## Cu₄MnC₂S₂ (P1, triclinic)
r²SCAN+rVV10 results
volume: 14.4 Å³ per atom

## TiGeRuO₆ (Cmm2, orthorhombic)
DFT (r2SCAN) results
net magnetic moment: 0.00 μB per atom

## CrWN2 (Cmcm)
DFT (r2SCAN) results
largest atomic moment: 2.82 μB
magnetisation: 0.00 T
lead of parallel spins over the best other order: -339 meV per magnetic atom

## Rh₅NiLi₂B₂ (P4/mbm, tetragonal), (1 1 0)-oriented surface
DFT (r2SCAN) results
work function: 4.25 eV

## MoMnKO₄F (C2/c, monoclinic)
DFT (r2SCAN) results
remark: not an altermagnet
spin polarisation of a current along its best direction: 0.00 %
largest altermagnetic splitting: 0.00 eV
mean altermagnetic splitting: 0.000 eV

## W₂Fe₃MnNaO₁₂ (R3, rhombohedral)
r²SCAN+U results
bulk modulus: 117 GPa

## Mn₂NiLaN₃ (P6₃22, hexagonal)
DFT (r2SCAN) results
net magnetic moment: 0.00 μB per atom

## AuRuO2 (Pmn21)
DFT (r2SCAN) results
largest atomic moment: 1.07 μB
magnetisation: 0.00 T
size of the spin polarisation at Fermi level: 0.00 %

## Ta₆IrNi₁₁Te₁₂ (Cm, monoclinic)
r²SCAN+rVV10 results
density: 9.60 g/cm³
energy above competing phases: 22 meV/atom
cohesive energy: 5.11 eV/atom
states at Fermi level: 0.48 per eV per atom

## Sr2O(O3) (Cmcm)
DD-RSH-CAM with spin-orbit coupling results
calculated excess of the least direct gap over the band gap by DD-RSH-CAM: 0.00 eV

## Ca3CSe (P3m1)
DFT (r2SCAN) results
density: 2.43 g/cm³
energy above competing phases: 100 meV/atom
cohesive energy: 4.20 eV/atom

## Mg₂TiCN₄ (P6₃/mmc, hexagonal)
r²SCAN+rVV10 results
density: 3.44 g/cm³
energy above competing phases: 34 meV/atom
cohesive energy: 5.61 eV/atom